DFT results

We ran SevenNet-0 (machine-learned potential) on V3NbFe2 (P4/mmm) (remark: doubtful: it relaxed to a cell whose proportions differ from the given one's by over 8%) and found that its V/N is 13.2 Å^3/atom.

We ran r²SCAN+D3(BJ) on CH4N2Se (Pnma) and found that its electron effective mass is 1.43 mₑ.

When MgTaRu2 (Fm-3m) is calculated with vdW-DF3-opt2, the V/N is 15.0 Å^3/atom.

We ran TASK on C16H8N2 (P-1) and found that its calculated E$_g$ is 1.87 eV.